Calculated properties

Task: estimate the r2SCAN result for NiCo2ZrGe4 (Pm, monoclinic) (on the lattice of ZrPt2NiGe4).
Answer: calculated band gap 0.0 eV

Q: What does PBEsol+D3(BJ) give for InGaSe2 (P3m1) (-1.5% uniaxial strain along [11-20])?
A: The calculated band gap is 0.4 eV.